{"compound": "Ce-doped polar orthorhombic Hf0.5Zr0.5O2 (Pca2₁) with Ce on 6.25% of cation sites", "system": "(001) thin film under -3% biaxial strain, one quasirandom Hf15Zr15Ce2O64 supercell", "method": "GGA-PBEsol", "remark": "not checked against measurements", "orientationally averaged static dielectric constant, clamped cell": 23.4, "through-thickness static dielectric constant at fixed strain": 25.6, "average high-frequency dielectric constant ε_∞": 5.52, "ε_aa(0) at fixed strain, a being the long axis": 20.3, "static dielectric tensor component ε_22 at constant strain": 24.3, "low-frequency dielectric constant along [001], the polar axis, at constant strain": 25.6}
{"compound": "a (100) superlattice of rutile TiO2 and GeO2", "system": "1 and 3 cation planes in turn, stress-free, space group P2/m, the ideal rutile cell's axes, single domain at 0 K and fixed strain", "method": "GGA-PBEsol", "remark": "the same calculation in r2SCAN+rVV10 missed its lab check; undoped rutile TiO2 comes out much too soft", "directionally averaged static relative permittivity ε_r": 44.5, "ε_⊥(ω = 0) normal to the layers": 21.0, "static dielectric constant along a": 21.0, "b-axis static k value": 23.3, "static relative permittivity along the c axis": 89.0}
{"compound": "Ge-doped polar orthorhombic ZrO2 (Pca2₁) with Ge on 6.25% of cation sites", "system": "(001) thin film under -1% biaxial strain, one quasirandom Zr30Ge2O64 supercell", "method": "GGA-PBEsol", "remark": "not checked against measurements", "orientationally averaged static dielectric constant, clamped cell": 26.5, "through-thickness static dielectric constant at fixed strain": 30.4, "average high-frequency dielectric constant ε_∞": 5.47, "ε_aa(0) at fixed strain, a being the long axis": 21.0, "static dielectric tensor component ε_22 at constant strain": 28.0, "low-frequency dielectric constant along [001], the polar axis, at constant strain": 30.4}
{"compound": "P21/c monoclinic phase of Hf0.5Zr0.5O2 with Ca dopants at 3.12% of cation sites and charge-neutralizing O vacancies at 1.56% of sites", "system": "in-plane cell vectors of the polar phase's (001) plane scaled by -1% biaxial strain, own orientation of lowest energy, one special quasi-random Zr16Hf15CaO63 cell", "method": "r²SCAN+rVV10", "remark": "not checked against measurements", "orientationally averaged static dielectric constant, clamped cell": 17.8, "static ε^S_33 in the film frame, long axis along the normal and twofold axis in the plane": 15.3, "average high-frequency dielectric constant ε_∞": 4.70, "smallest principal static relative permittivity, strain-clamped": 14.9, "intermediate principal value of the clamped static dielectric tensor": 18.9, "maximum principal value of the clamped static dielectric tensor (constant strain)": 19.6}
{"compound": "rutile-type TiO2 with 1 substitutional Y on the Ti sublattice and 1 interstitial Li per 8-formula-unit cell", "system": "lowest-energy configuration found, relaxed to zero stress, space group P1, ideal rutile axes with a ≤ b, single domain at 0 K and constant strain", "method": "DFT-LDA", "remark": "the same calculation in r2SCAN+rVV10 missed its lab check; the cell is polar, so this may be a frozen ferroelectric's response; undoped rutile TiO2 comes out much too soft", "directionally averaged static relative permittivity ε_r": 57.4, "static dielectric constant along a": 41.7, "b-axis static k value": 52.7, "static relative permittivity along the c axis": 77.7}
{"compound": "Ge-doped polar orthorhombic Hf0.5Zr0.5O2 (Pca2₁) with Ge on 6.25% of cation sites", "system": "(111) thin film under -2% biaxial strain, one quasirandom Hf15Zr15Ge2O64 supercell", "method": "r²SCAN", "remark": "not checked against measurements", "orientationally averaged static dielectric constant, clamped cell": 25.5, "through-thickness static dielectric constant at fixed strain": 28.2, "average high-frequency dielectric constant ε_∞": 4.82, "ε_aa(0) at fixed strain, a being the long axis": 19.2, "static dielectric tensor component ε_22 at constant strain": 26.7, "low-frequency dielectric constant along [001], the polar axis, at constant strain": 30.6}
{"compound": "perovskite compound LaScO3", "system": "single-domain P21/c phase at 0 K, (111) thin film with -2% in-plane biaxial strain, axes a_pc ≤ b_pc ≤ c_pc, strain held fixed", "method": "r²SCAN+rVV10 with PBEsol's Born charges and ε∞", "remark": "not checked against measurements", "directionally averaged static relative permittivity ε_r": 27.2, "static dielectric constant perpendicular to the film": 28.3, "static dielectric constant along a": 26.6, "b-axis static k value": 27.6, "static relative permittivity along the c axis": 27.6}
{"compound": "t-Hf0.5Zr0.5O2 (space group P42/nmc) with 6.25% Sn on cation sites and 3.12% uncompensated V_O per O site", "system": "no applied stress, one SQS realization with cell contents Hf15Zr15Sn2O62", "method": "r²SCAN", "remark": "the same calculation in r2SCAN+rVV10 missed its lab check; the tetragonal cell is distorted, and is tetragonal only on average", "orientationally averaged static dielectric constant, clamped cell": 41.0, "smallest principal static relative permittivity, strain-clamped": 19.3, "intermediate principal value of the clamped static dielectric tensor": 51.3, "maximum principal value of the clamped static dielectric tensor (constant strain)": 52.6}
{"compound": "La-P co-doped m-Hf0.5Zr0.5O2 (P21/c), 6.25 cat% La and 6.25 cat% P", "system": "no applied stress, one SQS realization with cell contents Hf14Zr14La2P2O64", "method": "r²SCAN+rVV10", "orientationally averaged static dielectric constant, clamped cell": 19.5, "smallest principal static relative permittivity, strain-clamped": 16.4, "intermediate principal value of the clamped static dielectric tensor": 18.6, "maximum principal value of the clamped static dielectric tensor (constant strain)": 23.7}
{"compound": "HfO2:Nb,N (P21/c monoclinic) with 3.12% cation-site Nb and 1.56% anion-site N", "system": "no applied stress, one SQS realization with cell contents Hf31NbO63N", "method": "GGA-PBEsol", "orientationally averaged static dielectric constant, clamped cell": 18.8, "smallest principal static relative permittivity, strain-clamped": 15.1, "intermediate principal value of the clamped static dielectric tensor": 19.6, "maximum principal value of the clamped static dielectric tensor (constant strain)": 21.5}
{"compound": "P21/c monoclinic phase of ZrO2 with Mg dopants at 3.12% of cation sites and charge-neutralizing O vacancies at 1.56% of sites", "system": "in-plane cell vectors of the polar phase's (111) plane scaled by 0% biaxial strain, own orientation of lowest energy, one special quasi-random Zr31MgO63 cell", "method": "r²SCAN", "remark": "not checked against measurements; the monoclinic phase is strongly distorted", "orientationally averaged static dielectric constant, clamped cell": 26.9, "ε_r,⊥ (static, clamped), long axis ~55° and twofold axis ~55° to the film's normal, normal within its acute angle": 23.7, "average high-frequency dielectric constant ε_∞": 4.78, "smallest principal static relative permittivity, strain-clamped": 17.4, "intermediate principal value of the clamped static dielectric tensor": 25.2, "maximum principal value of the clamped static dielectric tensor (constant strain)": 37.9}
{"compound": "HfO2 (polar orthorhombic Pca2₁) doped with Er on 6.25% of the cation sublattice and charge-balanced by vacancies on 1.56% of O sites", "system": "(111) thin film under +2% biaxial strain, one quasirandom Hf30Er2O63 supercell", "method": "r²SCAN", "remark": "not checked against measurements", "orientationally averaged static dielectric constant, clamped cell": 25.1, "through-thickness static dielectric constant at fixed strain": 23.1, "average high-frequency dielectric constant ε_∞": 4.63, "ε_aa(0) at fixed strain, a being the long axis": 20.4, "static dielectric tensor component ε_22 at constant strain": 26.6, "low-frequency dielectric constant along [001], the polar axis, at constant strain": 28.3}
{"compound": "Pca21-phase Hf0.5Zr0.5O2 doped with 6.25% La and 6.25% Sc (cation-site basis) and containing 3.12% compensating O vacancies (O-site basis)", "system": "no applied stress, one SQS realization with cell contents Hf14Zr14La2Sc2O62", "method": "r²SCAN", "remark": "the polar phase is strongly distorted", "orientationally averaged static dielectric constant, clamped cell": 26.4, "ε_aa(0) at fixed strain, a being the long axis": 21.9, "static dielectric tensor component ε_22 at constant strain": 27.2, "low-frequency dielectric constant along [001], the polar axis, at constant strain": 30.1}
{"compound": "tetragonal P42/nmc HfO2 with La substituting 6.25% of the cation sites and charge-compensating vacancies on 1.56% of the O sites", "system": "in-plane cell vectors of the polar phase's (111) plane scaled by +1% biaxial strain, own orientation of lowest energy, one special quasi-random Hf30La2O63 cell", "method": "r²SCAN", "remark": "the same calculation in r2SCAN+rVV10 missed its lab check; the tetragonal cell is distorted, and is tetragonal only on average", "orientationally averaged static dielectric constant, clamped cell": 33.9, "clamped static out-of-plane κ for a fourfold axis about 55° to the film normal": 26.6, "smallest principal static relative permittivity, strain-clamped": 24.9, "intermediate principal value of the clamped static dielectric tensor": 29.8, "maximum principal value of the clamped static dielectric tensor (constant strain)": 47.1}
{"compound": "P21/c monoclinic HfO2 with 6.25% La and 3.12% Ce cation-site substitution and 1.56% compensating O-site vacancies", "system": "no applied stress, one SQS realization with cell contents Hf29La2CeO63", "method": "r²SCAN", "orientationally averaged static dielectric constant, clamped cell": 19.4, "smallest principal static relative permittivity, strain-clamped": 16.4, "intermediate principal value of the clamped static dielectric tensor": 20.3, "maximum principal value of the clamped static dielectric tensor (constant strain)": 21.6}
{"compound": "HfO2, tetragonal, S.G. P42/nmc, cation sites 6.25% Al and 6.25% Ta", "system": "in-plane cell vectors of the polar phase's (001) plane scaled by -2% biaxial strain, own orientation of lowest energy, one special quasi-random Hf28Al2Ta2O64 cell", "method": "GGA-PBEsol", "remark": "the same calculation in r2SCAN+rVV10 missed its lab check; the tetragonal cell is distorted, and is tetragonal only on average", "orientationally averaged static dielectric constant, clamped cell": 24.1, "mechanically clamped static dielectric constant in the film's thickness direction, with the fourfold axis in that direction": 18.0, "smallest principal static relative permittivity, strain-clamped": 18.0, "intermediate principal value of the clamped static dielectric tensor": 23.5, "maximum principal value of the clamped static dielectric tensor (constant strain)": 30.9}